First-principles data

diamond cubic elemental silicon (Fd3̄m, #227), chromium interstitial complexed with a substitutional indium dopant, in its lowest form at each charge by DFT (r2SCAN) => relaxation volume (charge +1, Fermi level at the valence band top) 17.6 Å³, relaxation volume (charge +1, Fermi level at the conduction band bottom) 14.7 Å³, slope of the formation energy with tensile biaxial strain in the (001) plane (charge +1, Fermi level at the valence band top, minimum over orientations) -154 meV/%, slope of the formation energy with tensile biaxial strain in the (001) plane (charge +1, Fermi level at the valence band top, maximum over orientations) -95 meV/%, slope of the formation energy with tensile strain under uniaxial stress along [110] (charge +1, Fermi level at the valence band top, minimum over orientations) -90 meV/%, slope of the formation energy with tensile strain under uniaxial stress along [110] (charge +1, Fermi level at the valence band top, maximum over orientations) -15 meV/%